First-principles data

Compound & Space group & Method & Result \\
\hline
B2 IrAl & Pm$\bar{3}$m & r²SCAN & Hill-averaged shear modulus G$_{H}$ 110.7 GPa; E$_{VRH}$ 290.0 GPa; elastic tensor component C$_{11}$ 354.6 GPa; elastic tensor component C$_{12}$ 203.9 GPa; elastic tensor component C$_{44}$ 143.2 GPa; ν$_{VRH}$ 0.310 \\
ordered InGa$_{0.5}$Al$_{0.5}$Se$_{3}$ & P$\bar{6}$m2 & MACE-MPA-0+D3(BJ) (machine-learned potential) & Hill-averaged shear modulus G$_{H}$ 15.37 GPa; E$_{VRH}$ 42.88 GPa; elastic tensor component C$_{11}$ 89.19 GPa; elastic tensor component C$_{12}$ 78.63 GPa; elastic tensor component C$_{13}$ 40.19 GPa; elastic tensor component C$_{33}$ 116.5 GPa \\